r²SCAN+rVV10 run on hydroxylated α-cristobalite SiO2(101) (single silanols, 4.9 OH/nm²), reaction La-O-H* + InMe3 → La-O-InMe2* + CH4 (next cycle's ligand exchange; following O-H* + LaCp3 → O-La(C5H5)2* + CpH and then O-La(C5H5)2* + H2O → O-La(C5H5)(OH)* + CpH and then O-La(C5H5)(OH)* + H2O → O-La(OH)2* + CpH; the grafted La is bonded to two O and two OH of the surface), 1.63 nm² cell (remark: the reference surface relaxed to a lower form; the starting fragment isn't quite the equation's; charges from the smooth valence density) finished: AIM charge of the reacting O atom in the transition structure = -1.34 e, AIM charge of the reacting H atom in the transition structure = 0.51 e, AIM charge of the reacting In atom in the transition structure = 1.35 e, AIM charge of the reacting C atom in the transition structure = -0.38 e
r²SCAN+rVV10 run on bare amorphous Al2O3, etch step *AlF + HF(g) → *AlF-F + H (on 1 O) (HF splitting its H-F bond; once the site has reacted with 1 HF), at a site with one Al that starts bonded to F at 1.66, O at 1.71, O at 1.79 and O at 1.83 Å, 1.11 nm² cell (remark: one patch of a glass that a learned potential made; charges from the smooth valence density) finished: Bader effective charge of the reacting O atom at the reaction's saddle point = -1.57 e, Bader effective charge of the reacting Al atom at the reaction's saddle point = 2.51 e, Bader effective charge of the reacting F atom at the reaction's saddle point = -0.81 e, Bader effective charge of the reacting H atom at the reaction's saddle point = 0.69 e